DFT results

[DFT-PBEsol] CeCuGe (space group P63/mmc), +0.8% biaxial strain in the (0001) plane (remark: without LO-TO splitting): highest-frequency Γ mode without LO–TO splitting = 229 1/cm